Calculated properties

Cs2MoBrCl6 (P-1)
functional: r2SCAN+U+rVV10 shifted to the HSE06 gap
computed E_onset − E_g: 0.03 eV
threshold energy for direct absorption of 10 per micrometer: 1.31 eV
optical absorption coefficient for vertical transitions at a wavelength of 589 nm: 8.8 per μm
ideal solar conversion efficiency of a 0.5 micron thick PV cell without phonon-assisted absorption: 31.2 %

tetragonal HfV2Al4 (I4/mmm)
functional: r²SCAN
log-log slope of magnetic moment versus volume: 2.36
bulk modulus −V(∂P/∂V): 125 GPa

tetragonal Li3ReH8 (I-42m)
functional: r2SCAN + spin-orbit coupling
spin-orbit-induced spin splitting in the valence band: 0.00 meV
conduction-band spin splitting Δ_c: 38 meV

LaSc2MgCu4 (R-3m)
functional: r²SCAN
remark: metallic, and in good metals electrons carry most of the heat
B/G: 2.11
longitudinal wave velocity: 4.29 km s⁻¹
transverse acoustic velocity: 2.31 km s⁻¹
Debye sound velocity v_D: 2.58 km s⁻¹
θ_Debye: 288 K
κ_L,min: 0.69 W/(m K)

monoclinic Y8GaAl2 (C2/m)
functional: r²SCAN
ħω_p: 1.53 eV
v_F,rms: 1.78 ×10⁵ m/s
ρ·λ: 41.2 ×10⁻¹⁶ Ω m²
ħω_p,min: 1.45 eV
maximum plasma energy ħω_p: 1.66 eV
ρλ product along the best axis: 35.8 ×10⁻¹⁶ Ω m²

monoclinic LaAg5S4 (C2/m)
functional: HSE06
computed bandgap: 1.1 eV

Rb2SiTe3O12 (R-3m)
functional: r²SCAN
occupation n_5p per Te atom: 1.3
centre of gravity of the occupied Te 5p states with respect to the top of the valence band: -6.19 eV
occupation n_2p per O atom: 5.1
centre of gravity of the occupied O 2p states with respect to the top of the valence band: -2.78 eV

monoclinic C4H4CoN2O6V2 (C2/c)
functional: r2SCAN+rVV10
formation energy: -1.1 eV/atom